Sn4S4Te3Se in P3m1 by PBE+D3(BJ) => lattice constant a 7.666 Å, c 6.102 Å, crystal density 5.695 g/cc, average nearest-neighbor distance 2.715 Å, average spacing between adjacent layers 6.102 Å
LiBO2 in P21/c, (010) surface, 4.4 Å film by HSE06@PBE (remark: doubtful: the cell's symmetry or starting geometry may have kept it from a lower structure) => electron affinity χ 1.7 eV
ordered Mg0.5Zn0.5O in P3m1, nitrogen atom occupying an oxygen lattice site (next to 3 Mg and 1 Zn), 5.56% N doping, +0.8% biaxial strain in the (0001) plane by PBE+D3 => M_tot per cell 1 Bohr magnetons, largest on-site spin moment 0.634 Bohr magnetons
FeO in P42/mmc, (101) surface, 9.7 Å film by revPBE (remark: not the ground state) => density of electronic states g(E) within roughly 0.2 eV on either side of the Fermi level 0.725 states/eV per atom, spin polarisation near the Fermi level -79.74 %, largest on-site spin moment 3.070 Bohr magnetons